Calculated properties

Mn$_4$Al$_3$ in C2/m, no. 12 by DFT (r2SCAN) -> magnetization M 0.00 Bohr magnetons per atom
KCu$_2$AsS$_3$ in P$\bar{1}$, no. 2 by hybrid DFT (HSE06) -> magnetization M 0.00 Bohr magnetons per atom
RhB in P$\bar{6}$m2, no. 187 by DFT (r2SCAN) -> magnetization M 0.00 Bohr magnetons per atom
AgO in P4$_2$/mmc, no. 131 by DFT (r2SCAN) -> magnetization M 0.00 Bohr magnetons per atom